Computed values

Q: What does Band-to-band tunnelling model with HSE06 gap and PBE momentum matrix elements give for a 9 µm 4H-Al3GaN4 drift layer doped at 2×10¹⁵ cm⁻³?
A: The common logarithm of the tunnelling current at the onset of breakdown is -14.2 A/cm².

Task: estimate the RPBE result for the (211) face of Pd4PtSnP (Pmma).
Answer: adsorption energy of CH3 calculated with the RPBE functional 0.16 eV, adsorption energy of atomic carbon at the GGA-RPBE level 2.02 eV and RPBE adsorption energy of C relative to that of CH3 1.86 eV